Calculated properties

crystal & space group & system & theory & remark & result \\
\hline
Al3 Ge2 Mg3 Pd1 & No. 189 & As atom occupying a Ge lattice site (As_Ge), 8.33% As & r2SCAN meta-GGA & - & density of states N(E) averaged over approximately EF ± 0.4 eV 0.186 states/eV per atom \\
Fe1 Ir6 Mo1 & No. 123 & neutral Fe-on-Ir antisite (Fe_Ir) (next to 2 Fe, 8 Ir and 2 Mo), 32-atom cell & r2SCAN meta-GGA & not the ground state & mean outward displacement of first-shell atoms from the defect site -0.011 Å; displacement d_max of the most displaced host atom 0.024 Å \\
Ag1 Ga1 Ge1 Se4 & No. 82 & neutral Ag vacancy (V_Ag), 56-atom cell, from the pure elements & r2SCAN+D3(BJ) & - & formation enthalpy 1.23 eV \\
LiYS2 & R-3m & - & DFT (PBEsol) & - & Voigt–Reuss–Hill shear modulus 32.37 GPa; modulus of elasticity (Hill average) 80.49 GPa; Poisson's ratio (Voigt–Reuss–Hill average) 0.243; aggregate compressional wave velocity VP 5.309 km s⁻¹; vt (polycrystal) 3.092 km s⁻¹; Debye temperature from elastic constants 378.7 K \\
Ca1 Cs2 F4 & No. 139 & (0 0 1)-oriented surface, 14.7 Å film & DFT-LDA & doubtful: it includes the strain energy of another functional's geometry & E_surf 0.24 J/m^2 \\
Co1 Pd5 & No. 155 & Ru atom occupying a Co lattice site (Ru_Co), 1 in 4 & r2SCAN meta-GGA & - & density of states N(E) averaged over approximately EF ± 0.4 eV 1.082 states/eV per atom; electron spin polarization in an energy window around EF -31.69 %; M_tot per cell 15.7 Bohr magnetons; highest spin moment of any atom 2.425 Bohr magnetons \\
Au1 Nb1 Ta1 & No. 46 & - & DFT (PBEsol) & - & density of states N(E) averaged over approximately EF ± 0.4 eV 0.904 states/eV per atom; Nb2Au–Ta2Au mixing energy (I4/mcm endmembers as reference) 0.010 meV atom⁻¹ \\
Br6 Cs1 Mn1 Sc1 & No. 149 & (11-20)-oriented surface, 3.4 Å film & r2SCAN meta-GGA & - & electron affinity χ 3.36 eV \\
Nb2 O6 S2 Ti1 V1 & No. 38 & - & DFT (PBEsol) & - & magnetic moment per atom 0.15 μB/atom \\
elpasolite Cs2NaInBr6 & - & neutral Br vacancy (V_Br), 30-atom cell & HSE06 hybrid DFT & - & theoretical maximum bandgap in the neighbourhood of the Fermi energy 2.365 eV; theoretical occupied-unoccupied gap 0.000 eV \\
CaPt3B & P-6m2 & neutral Pt-on-B antisite, 30-atom cell & r2SCAN meta-GGA & - & mean outward displacement of first-shell atoms from the defect site 0.402 Å; displacement d_max of the most displaced host atom 0.506 Å \\
Mg2ScSn3 & Cmmm & (100) surface, 4.5 Å film & r2SCAN meta-GGA & - & E_surf 0.74 J/m^2 \\
Al1 Au2 Cu1 Te4 & No. 121 & Sn atom occupying a Cu lattice site (Sn_Cu), 1 in 4 & DFT (PBEsol) & - & energy of substitution -0.03 eV \\
La6 Pt1 Se5 & No. 12 & neutral O in an interstitial position (O_i), 36-atom cell & HSE12s & - & density of states N(E) averaged over approximately EF ± 0.4 eV 0.458 states/eV per atom \\
Cd2 Hg1 Se1 Te2 & No. 36 & P atom occupying a Se lattice site (P_Se), 1 in 6 & HSE06 hybrid DFT & doubtful: it includes the strain energy of another functional's geometry & energy of substitution 2.07 eV \\
Ag2 Al1 As1 S4 & No. 1 & Sn atom occupying an As lattice site (Sn_As), 1 in 4 & TASK & - & theoretical maximum bandgap in the neighbourhood of the Fermi energy 0.657 eV; theoretical occupied-unoccupied gap 0.379 eV \\